Calculated properties

r2SCAN predicts that cleavage through a sheet of Sb on Si sites in the (100) plane of Si (Fd-3m) (1.69 Sb per nm² or 1 per 4 primitive cells of the plane, neutral cell, cut between atomic planes 1.36 Å apart) (remark: not checked against measurements) has a change in relaxed ideal work of fracture per Sb atom (energy at the new surface minus that in the bulk, negative if embrittling) of -2.08 eV, a relative change in relaxed work of separation with respect to the pure crystal of -19.3 % and an ideal work of separation to form two relaxed surfaces of 2.36 J/m2.